RhPtGa3 (Immm) by DFT (r2SCAN) → volume 15.7 Å³/atom
In₂PtMg₆ (P6̄2m, no. 189) by DFT (r2SCAN) → nearest neighbours (Mg–Pt) 2.66 Å, nearest neighbours (Mg–In) 3.03 Å
Y3Pt2CuIn3 (P-62m) by DFT (r2SCAN) → plasma frequency 3.98 eV, rms Fermi velocity 4.59 ×10⁵ m/s, resistivity times mean free path 16.9 ×10⁻¹⁶ Ω m², lowest plasma frequency 3.02 eV, highest plasma frequency 5.42 eV, resistivity times mean free path along best axis 10.4 ×10⁻¹⁶ Ω m²
La4Ge5Si2 (P2/m) by DFT (r2SCAN) → colour CIELAB (L*) 76, colour CIELAB (a*) 3, colour CIELAB (b*) 4, colour CIELAB (C*) 5
SrBaGe₃ (Cmcm, no. 63) by DFT (r2SCAN) → elastic constant (C44) 14.1 GPa, elastic constant (C55) 39.0 GPa, elastic constant (C66) 26.4 GPa
RbGeIBr₂ (P2₁/m, no. 11) by r2SCAN+rVV10 → electron effective mass 0.46 m_e
KHf2S4 (P2/m) by r2SCAN+rVV10 → plasma frequency 3.04 eV, rms Fermi velocity 5.28 ×10⁵ m/s, resistivity times mean free path 28.7 ×10⁻¹⁶ Ω m², lowest plasma frequency 0.62 eV, highest plasma frequency 3.75 eV, resistivity times mean free path along best axis 18.5 ×10⁻¹⁶ Ω m²
NpAcLiO₅ (C2/c, no. 15) by r2SCAN shifted to the HSE06 gap → onset of direct absorption at 1 per μm 4.31 eV, theoretical onset above band gap 0.45 eV, onset of direct absorption at 10 per μm 5.02 eV, direct absorption at 589 nm 0.00 per μm, efficiency of an ideal solar cell 0.5 μm thick by direct absorption 0.0 %